At the r2SCAN+SOC level, monoclinic Au-Cu-In compound AuCu<sub>2</sub>In<sub>4</sub>(100) surface [C2/m] (10.7 Å slab) shows a work function of 4.3 eV.
According to r2SCAN+D4+SOC, Rb<sub>i</sub><sup>0</sup> in tetragonal RbCuF<sub>3</sub> (rubidium copper fluoride) [P4/mbm] (cell size N<sub>atoms</sub> = 30) has a density of states within about 0.4 eV of the Fermi level of 0.310 states/eV per atom.
At the r2SCAN+D3(BJ)-ATM level, a neutral Pd vacancy (site 4 of 5) in TiPd14Sn [P4/mmm] (32-atom cell, from the pure elements) shows a formation energy of 1.1 eV.
According to r2SCAN+rVV10, Ni<sub>Fe</sub> in monoclinic YFe<sub>2</sub>O<sub>4</sub> (yttrium iron oxide) [P2/m] (1 out of 8) (remark: doubtful: the moment doesn't fit the electron count, so bands are partly filled on this k-mesh) has a net spin moment of the cell of 3.702 μB and a largest spin moment on one atom of 3.795 μB.
At the PBEsol level, v<sub>Ca</sub><sup>0</sup> in tetragonal Ca-Ag-Al-Sn compound Ca<sub>2</sub>Ag<sub>3</sub>AlSn<sub>4</sub> [P-4m2] (vs. pure elements, 30 atoms/cell) shows a formation energy of 2.7 eV.
At the OFR2 level, Mo substituting for Al in V2AlC MAX phase [P63/mmc] (1 in 8) shows a density of states within about 0.4 eV of the Fermi level of 0.576 states/eV per atom.
At the PBEsol level, monoclinic Pt-Mg-Ga compound Pt<sub>4</sub>Mg<sub>5</sub>Ga [C2/m] shows a computed band gap of 0.0 eV.
According to r2SCAN, In3AlP2Sb2 [Fmm2] has a computed widest gap near the Fermi level of 0.439 eV and a computed gap between filled and empty levels of 0.439 eV.
According to PBEsol, monoclinic CaLaAgTe<sub>3</sub> (calcium lanthanum silver telluride) [P2<sub>1</sub>/m] (remark: without LO-TO splitting) has a highest zone-center phonon of 192 cm⁻¹.
At the r2SCAN level, monoclinic Ir<sub>3</sub>RhSi<sub>4</sub> (iridium rhodium silicide) [Pm] shows a lattice constant a of 5.549 Å, a lattice constant b of 3.200 Å and a lattice constant c of 6.305 Å.
According to GW (G0W0 from r2SCAN), Sn<sub>Ge</sub> in monoclinic Ba<sub>2</sub>GeP<sub>2</sub> [P2<sub>1</sub>/c] (1 out of 8) has a computed widest gap near the Fermi level of 1.111 eV and a computed gap between filled and empty levels of 1.111 eV.
According to revPBE0, tetragonal Cs<sub>2</sub>MgCl<sub>4</sub> (cesium magnesium chloride) [I4/mmm] has an elastic constant C44 of 5.27 GPa, a Poisson's ratio (Hill average) of 0.267, a longitudinal speed of sound in a polycrystal of 2.872 km/s, a transverse speed of sound in a polycrystal of 1.619 km/s and an elastic Debye temperature of 166.2 K.
At the rVV10 level, v<sub>In</sub><sup>0</sup> (site 5 of 6) in trigonal GaIn<sub>3</sub>S<sub>2</sub>Se<sub>2</sub> [P3m1] (vs. pure elements, 48 atoms/cell) shows a formation energy of 2.9 eV.
At the PBEsol+DMFT level, Cr2AlInSe6 [Cm] shows a largest lasting moment of a d shell in the paramagnet of 3.284 μB and a largest instantaneous moment of a d shell of 3.475 μB.
At the HSE06 level, the (001) surface plane of orthorhombic CrGe<sub>2</sub> (chromium germanide) [Pnma] (4.1 Å slab) (remark: doubtful: it includes the strain energy of another functional's geometry) shows a surface energy of 0.7 J/m².
According to PBEsol+DMFT, cubic W-Cr compound WCr<sub>3</sub> [Fm-3m] has a largest lasting moment of a d shell in the paramagnet of 0.137 μB and a largest instantaneous moment of a d shell of 2.015 μB.
At the SOGGA11 level, a neutral Sn vacancy (site 3 of 5) in ScZr4Ni5Sn5 [R3m] (45-atom cell, from the pure elements) (remark: doubtful: it includes the strain energy of another functional's geometry) shows a formation energy of 4.4 eV.
According to OFR2, a (100) surface slab of Au-Ag compound Au<sub>3</sub>Ag<sub>8</sub> (around 9 Å thick, {510} surface in the parent cubic setting, substitutional Pd on the outermost Ag sites) has a work function of 4.5 eV.
At the HISS level, rhombohedral Cd<sub>2</sub>STe<sub>4</sub>Zn<sub>3</sub>(11-20) surface [R3m] (4.3 Å slab) shows an electron affinity of 2.9 eV.
According to HSE06+D3, an isolated sheet of orthorhombic P<sub>2</sub>S<sub>3</sub> [Pmn2<sub>1</sub>] (3L) has a computed smallest direct gap of 3.472 eV.
At the HISS level, v<sub>Sc</sub><sup>0</sup> (12-fold site) in tetragonal Y<sub>2</sub>Sc<sub>2</sub>O (yttrium scandium oxide) [P4/mmm] (cell size N<sub>atoms</sub> = 30) shows a density of states within about 0.4 eV of the Fermi level of 0.726 states/eV per atom.
At the r2SCAN+rVV10 level, Cl<sub>O</sub> (next to 3 Cd and 1 Zn) in rhombohedral ordered Cd<sub>0.5</sub>Zn<sub>0.5</sub>O [R3m] (1 out of 16) shows a substitution energy of 1.2 eV.
At the HSE06 level, hexagonal LaYO<sub>3</sub> (lanthanum yttrium oxide) [P6/mmm] shows a computed widest gap near the Fermi level of 3.151 eV and a computed gap between filled and empty levels of 3.151 eV.
At the LDA level, v<sub>Sr</sub><sup>0</sup> in tetragonal SrFeRhAs<sub>2</sub> (strontium iron rhodium arsenide) [I-4m2] (cell size N<sub>atoms</sub> = 25) shows a density of states within about 0.4 eV of the Fermi level of 0.507 states/eV per atom.